DFT results

Within ωB97M-V//ωB97X-D3(BJ), e + MoO2S → S + MoO2+ + 2e (dissociative ionization, gas phase) (remark: not checked against measurements) is found to have a thermochemical threshold energy at 0 K of 12.64 eV.
Within PBE0-D3(BJ)//ωB97X-D3(BJ), the gas-phase dissociative electron attachment e⁻ + Ta(NEtMe) → Ta + NEtMe⁻ (remark: not checked against measurements; an atom's spin-orbit lowering may be too small) is found to have a thermochemical threshold energy at 0 K of 3.04 eV.